First-principles data

Calculations on WFe (Cmmm) with r2SCAN with spin-orbit coupling in second variation yield an orbital contribution μL to the moment of the most magnetic atom in r²SCAN of 0.058 Bohr magnetons.
Calculations on NaCl-type MnN with r2SCAN with spin-orbit coupling in second variation yield an orbital contribution μL to the moment of the most magnetic atom in r²SCAN of -0.009 Bohr magnetons.
With r2SCAN with spin-orbit coupling in second variation, we obtain for Mn4FeGe (Cmmm) an orbital contribution μL to the moment of the most magnetic atom in r²SCAN of 0.006 Bohr magnetons.
With r2SCAN with spin-orbit coupling in second variation, we obtain for TaFe3 (R-3m) an orbital contribution μL to the moment of the most magnetic atom in r²SCAN of 0.055 Bohr magnetons.
Calculations on Mn2CoSi (P4/nmm) with r2SCAN with spin-orbit coupling in second variation yield an orbital contribution μL to the moment of the most magnetic atom in r²SCAN of 0.008 Bohr magnetons.
Calculations on Co2B (Fddd) with r2SCAN with spin-orbit coupling in second variation yield an orbital contribution μL to the moment of the most magnetic atom in r²SCAN of 0.046 Bohr magnetons.
Calculations on Fe6SiP2 (P-6) with r2SCAN with spin-orbit coupling in second variation yield an orbital contribution μL to the moment of the most magnetic atom in r²SCAN of 0.046 Bohr magnetons.
Calculations on B2 FeCo with r2SCAN with spin-orbit coupling in second variation yield an orbital contribution μL to the moment of the most magnetic atom in r²SCAN of 0.045 Bohr magnetons.